Calculated properties

We ran r²SCAN+rVV10 on Sb2Te3 (01-13) in P-3m1 (Te-terminated, with Sb beneath) and found that its surface energy per unit area is 0.32 J m-2.

When Zr2Sn (001) in Pnma (Zr-terminated, with Sn beneath) is calculated with r²SCAN, the mean tensile surface stress (τ_11 + τ_22)/2 is 1.8 N/m.